Task: estimate the GFN1-xTB (tight binding) result for WMo3S8 (space group Pmm2, orthorhombic) (remark: doubtful: it relaxed to a cell whose proportions differ from the given one's by over 8%).
Answer: V/N 17.6 Å³/atom